Calculated properties

r2SCAN run on PtSe (P42/mmc) finished: mean electronic permittivity = 14.23
r2SCAN+rVV10 and r2SCAN run on ordered Hg0.5Cd0.5S (Pmn2_1) finished: mean electronic permittivity = 7.10
r2SCAN run on Zr2Pd2InSb (I-42d) finished: mean electronic permittivity = 19.67
r2SCAN+rVV10 and r2SCAN run on tetradymite (Bi2Te2S) finished: mean electronic permittivity = 17.80